| Crystal | Space group | Functional | Result |
|---|---|---|---|
| Ti$_{2}$InC MAX phase | - | r²SCAN+D4 | ΔE$_{f}$ -0.81 eV atom⁻¹ |
| Li3BO3 | P21/c | r²SCANh | theoretical minimum direct band gap 7.08 eV |